According to GGA-PBEsol, orthorhombic ordered W0.5Mo0.5Si2 (space group #67) has a lowest ω_opt(Γ) (< 0 if imaginary) of 126.8 1/cm.
According to PET-OMAD-S (machine-learned potential), monoclinic Hf4AgIn (space group #12) has a lowest ω_opt(Γ) (< 0 if imaginary) of 35.45 1/cm.